compound, space group, system, functional, typical P–P nearest-neighbor distance [Å], typical nearest-neighbor distance from P to Ir [Å], typical Ir–Ir nearest-neighbor distance [Å]
iridium, "Fm3̄m, #225", "random substitution of iridium by phosphorus, defect-to-lattice-site ratio 5.8:100", PBEsol, 3.70, 2.40, 2.68